DFT results

TcZr₃Y₁₁NaO₂₄ (space group P1) was studied in r²SCAN, where its modulus of elasticity in shear equals 54 GPa and its E equals 144 GPa.
Within r²SCAN, Pd₇Se₄ (space group P4̄3m) is found to have a modulus of elasticity in shear of 15 GPa and an E of 43 GPa.
Nb₂MgO₅ (space group Cmcm) was studied in r²SCAN, where its modulus of elasticity in shear equals 65 GPa and its E equals 172 GPa.
Within r2SCAN+U+rVV10, Li2Ni5O6 (space group P-3m1) is found to have a modulus of elasticity in shear of 89 GPa and an E of 222 GPa.
Within r²SCAN, ScCo2B2 (space group I4/mmm) is found to have a modulus of elasticity in shear of 139 GPa and an E of 334 GPa.
Sr₄O₃ (space group Pm3̄m) was studied in r2SCAN+rVV10, where its modulus of elasticity in shear equals 46 GPa and its E equals 113 GPa.
ScSbO₄ (space group P2/c) was studied in r2SCAN+rVV10, where its modulus of elasticity in shear equals 90 GPa and its E equals 232 GPa.
Sn₅As₆ (space group P3̄m1) was studied in r²SCAN, where its modulus of elasticity in shear equals 17 GPa and its E equals 44 GPa.